DFT results

At the HSE06 level, the rubidium iron oxide Rb₃FeO₄ in No. 139 (lattice parameters set to K₃FeO₄ values) shows a mean radius of the first coordination shell around the rubidium site of 2.856 Å.